- LaO₃Sc (P3m1): r2SCAN harmonic mean of the directional hole effective masses 2.024 mₑ
- AgCu (P4/mmm): PBEsol formation enthalpy 0.10 eV per atom